{"compound": "hydroxylated cubic bixbyite Y2O3(111) at a bridging OH coverage of 3.1 per nm²", "system": "band of the symmetric C-H stretch of CH3 bonded to Si (3 modes per cell) at the reacting site after the step O-H* + SiMe3(NMe2) → O-SiMe3* + HNMe2, 1.9 nm² cell", "method": "DFT-PBEsol", "remark": "not checked against measurements; the product may have lower forms", "IR intensity per cell with the field normal to the surface [km/mol]": 3.2}
{"compound": "H-passivated Si(100)-2×1 surface made up of H–Si–Si–H dimers", "system": "band of the skeletal bend at CH bonded to two C (the lower in wavenumber of 2 such; one mode per cell) at the reacting site after the step Si-H* + CoCp2 → Si-C5H5* + CoH(C5H5), 1.2 nm² cell", "method": "DFT-PBEsol", "remark": "not checked against measurements; the product may have lower forms; rough, from few k-points", "IR intensity per cell summed over both in-plane directions [km/mol]": 49}
{"compound": "Q³ α-cristobalite SiO2(101) surface (4.9 SiOH nm⁻²)", "system": "band of the Hf-O stretch of OH bonded to Hf (one mode per cell) at the reacting site before the step O-HfCl2(OH)* + H2O → O-HfCl(OH)2* + HCl (earlier: HfCl4 binds at O-H and loses Cl as HCl, then H2O replaces the grafted group's Cl with OH, releasing HCl), 1.6 nm² cell", "method": "rev-vdW-DF2", "remark": "not checked against measurements; less sure, as it couples to atoms that were held", "IR intensity per cell with the field normal to the surface [km/mol]": 0.4}
{"compound": "hydroxylated (-111) surface of monoclinic HfO2 with 2.3 terminal OH/nm² and 2.3 bridging OH/nm²", "system": "band of the Hf-O stretch of OH bonded to Hf (one mode per cell) at the reacting site before the step O-H* + Si(nPr)Cl3 → O-Si(nPr)Cl2* + HCl, 1.3 nm² cell", "method": "rev-vdW-DF2", "remark": "not checked against measurements; less sure, as it couples to atoms that were held", "IR intensity per cell with the field normal to the surface [km/mol]": 25}
{"compound": "clean (111) surface of rhodium", "system": "band of the symmetric N-C stretch of CH3 bonded to N (one mode per cell) at the reacting site before the step NMe2* + H* → HNMe2 (earlier: HNMe2 dissociates at a bond to H), 1.0 nm² cell", "method": "rev-vdW-DF2", "remark": "not checked against measurements", "IR intensity per cell with the field normal to the surface [km/mol]": 4.8}
{"compound": "clean (110) surface of molybdenum", "system": "band of the antisymmetric C-H stretch of CH3 bonded to Al (2 modes per cell) at the reacting site after the step AlMe2(OiPr) → AlMe(OiPr)* + Me*, 1.1 nm² cell", "method": "r2SCAN+rVV10", "remark": "not checked against measurements; the product may have lower forms", "IR intensity per cell with the field normal to the surface [km/mol]": 5.0}
{"compound": "Ru(0001) with hcp-site O at one-quarter-monolayer coverage in a (2×2) arrangement", "system": "band of the antisymmetric deformation of CH3 bonded to N (the lower in wavenumber of 2 such; one mode per cell) at the reacting site after the step Hf(NMe2)4 → Hf(NMe2)3* + NMe2*, 1.0 nm² cell", "method": "r2SCAN+rVV10", "remark": "not checked against measurements; the product may have lower forms", "IR intensity per cell with the field normal to the surface [km/mol]": 0.4}
{"compound": "InGaZnO4 (amorphous, surface OH: 6.9 nm⁻²)", "system": "band of the bend of OH bonded to two Zn (the higher in wavenumber of 2 such; one mode per cell) at the reacting site after the step O-H* + HfCl4 → O-HfCl3* + HCl, 1.2 nm² cell", "method": "r2SCAN+rVV10", "remark": "not checked against measurements; one small patch, and a learned potential made the glass; the product may have lower forms", "IR intensity per cell with the field normal to the surface [km/mol]": 6.4}
{"compound": "clean (100) surface of copper", "system": "band of the C-H stretch of CH3 bonded to N (2 modes per cell) at the reacting site after the step SiMe3(NMe2) → SiMe3* + NMe2*, 1.0 nm² cell", "method": "r2SCAN+rVV10", "remark": "not checked against measurements; the product may have lower forms", "IR intensity per cell with the field normal to the surface [km/mol]": 48}
{"compound": "α-Al2O3(0001) (hydroxylated, bridging OH: 15.3 nm⁻²)", "system": "band of the C-C stretch of CH bonded to two C and Ru (mixed with the bend of CH bonded to two C and Ru; the lower in wavenumber of 2 such; 2 modes per cell) at the reacting site after the step O-H* + Ru(EtCp)2 → O-Ru(EtCp)* + EtCpH, 1.4 nm² cell", "method": "DFT-PBEsol", "remark": "not checked against measurements; the product may have lower forms; rough, from few k-points", "IR intensity per cell summed over both in-plane directions [km/mol]": 0.5}
{"compound": "bare Ir(111)", "system": "band of the rock of CH3 bonded to N (the 4th highest in wavenumber of 4 such; 5 modes per cell) at the reacting site after the step Hf(NMe2)4 → Hf(NMe2)3* + NMe2*, 1.0 nm² cell", "method": "DFT-PBEsol", "remark": "not checked against measurements; the product may have lower forms", "IR intensity per cell with the field normal to the surface [km/mol]": 1.6}
{"compound": "hydroxylated anatase TiO2(001) with 4.7 terminal OH groups per nm²", "system": "band of the O-H stretch of weakly hydrogen-bonded OH bonded to Ti (2 modes per cell), 1.3 nm² cell", "method": "DFT-PBEsol", "remark": "not checked against measurements; the real surface's full reconstruction is left out", "IR intensity per cell with the field normal to the surface [km/mol]": 6.3}
{"compound": "clean (111) surface of aluminum", "system": "band of the antisymmetric C-H stretch of CH3 bonded to N (2 modes per cell) at the reacting site after the step SiMe3(NMe2) → SiMe3* + NMe2*, 1.1 nm² cell", "method": "rev-vdW-DF2", "remark": "not checked against measurements; the product may have lower forms", "IR intensity per cell with the field normal to the surface [km/mol]": 11}
{"compound": "Ge(100)-(2×1):H,OH (one of each per dimer, OH at the same end of every dimer in a row)", "system": "band of the Hf-N stretch of N bonded to two C and Hf (mixed with the rock of CH3 bonded to C; the highest in wavenumber of 3 such; one mode per cell) at the reacting site after the step O-H* + Hf(NEtMe)4 → O-Hf(NEtMe)3* + HNEtMe, 1.3 nm² cell", "method": "DFT-PBEsol", "remark": "not checked against measurements; the product may have lower forms", "IR intensity per cell with the field normal to the surface [km/mol]": 2.8}
{"compound": "β-Si3N4(0001) with 6.0 NH2 and 6.0 NH per nm²", "system": "band of the rock of NH2 bonded to Hf and N (mixed with the twist of NH2 bonded to Hf and N; one mode per cell) at the reacting site after the step N-HfCl3* + N2H4 → N-HfCl2(NHNH2)* + HCl (earlier: HfCl4 binds at N-H and loses Cl as HCl), 1.5 nm² cell", "method": "rev-vdW-DF2", "remark": "not checked against measurements; the product may have lower forms; less sure, as it couples to atoms that were held", "IR intensity per cell with the field normal to the surface [km/mol]": 0.2}
{"compound": "adsorbate-free TiN(100)", "system": "band of the rock of CH3 bonded to Si (the highest in wavenumber of 3 such; 3 modes per cell) at the reacting site after the step SiMe3Cl → SiMe3* + Cl*, 1.2 nm² cell", "method": "r2SCAN+rVV10", "remark": "not checked against measurements; the product may have lower forms", "IR intensity per cell with the field normal to the surface [km/mol]": 75}